Cu2InAlS4 (copper indium aluminum sulfide) (I-42m, tetragonal) (-4.5% uniaxial deformation along [001]) was studied in HSE06 hybrid DFT, where its frequency of the lowest Γ-point optical mode (negative values denote imaginary frequencies) equals 73.48 cm⁻¹. Li3H3N2 (Pm, monoclinic) was studied in r2SCAN meta-GGA, where its frequency of the lowest Γ-point optical mode (negative values denote imaginary frequencies) equals -177.9 cm⁻¹, its orientationally averaged electronic relative permittivity εr,∞ equals 3.079 and its orientationally averaged refractive index in the long-wavelength limit equals 1.755. TiSnO (titanium tin oxide) (P3m1, trigonal) was studied in rVV10, where its frequency of the lowest Γ-point optical mode (negative values denote imaginary frequencies) equals 68.85 cm⁻¹. MgSc2SiN4 (I-42m) was studied in r2SCAN meta-GGA, where its frequency of the lowest Γ-point optical mode (negative values denote imaginary frequencies) equals 256.0 cm⁻¹, its orientationally averaged electronic relative permittivity εr,∞ equals 5.362, its orientationally averaged refractive index in the long-wavelength limit equals 2.316 and its birefringence n∥ − n⊥ relative to the optic axis equals 0.032. Within PET-OMAD-S (machine-learned potential), Sc2SnSe4 (scandium tin selenide) (C2/m, monoclinic) is found to have a frequency of the lowest Γ-point optical mode (negative values denote imaginary frequencies) of 57.75 cm⁻¹. TiPdGe (P-62m) (+3.6% biaxial strain in the (0001) plane) was studied in DFT (PBEsol), where its frequency of the lowest Γ-point optical mode (negative values denote imaginary frequencies) equals 71.86 cm⁻¹. SrCuSeF (P4/nmm, tetragonal) (+1% uniaxial deformation along [110]) was studied in HSE06 hybrid DFT, where its frequency of the lowest Γ-point optical mode (negative values denote imaginary frequencies) equals 59.83 cm⁻¹. BeS (P42/mnm) (+1.5% biaxial strain in the (001) plane) was studied in r2SCAN meta-GGA, where its frequency of the lowest Γ-point optical mode (negative values denote imaginary frequencies) equals 81.86 cm⁻¹, its lattice thermal conductivity at 300 K, averaged over x, y and z equals 58.58 W/m·K, its κph(300 K) perpendicular to the c axis equals 46.56 W/m·K, its lattice thermal conductivity parallel to c (300 K) equals 82.61 W/m·K and its mean κ_lat of the monoisotopic crystal at T = 300 K equals 60.90 W/m·K. LaHfCu2 intermetallic (P4/mmm, tetragonal) was studied in r2SCAN meta-GGA, where its frequency of the lowest Γ-point optical mode (negative values denote imaginary frequencies) equals 62.85 cm⁻¹. InGa3AsSb3 (R3m, rhombohedral) ((0001) plane strained biaxially by -3%) was studied in r2SCAN meta-GGA, where its frequency of the lowest Γ-point optical mode (negative values denote imaginary frequencies) equals 31.49 cm⁻¹. 4H-Ag (P63/mmc, hexagonal) ((0001) plane strained biaxially by -1%) was studied in r2SCAN meta-GGA, where its frequency of the lowest Γ-point optical mode (negative values denote imaginary frequencies) equals 47.81 cm⁻¹. Hf4Al2CN (P-3m1) was studied in DFT (PBEsol), where its frequency of the lowest Γ-point optical mode (negative values denote imaginary frequencies) equals 56.36 cm⁻¹, its phonon resistivity ρph perpendicular to c at T = 300 K equals 21.94 μΩ cm, its phonon-limited resistivity along the c axis at 300 K equals 28.27 μΩ cm, its λ equals 0.318 and its average distance an electron travels between collisions at 300 K equals 8.392 nm.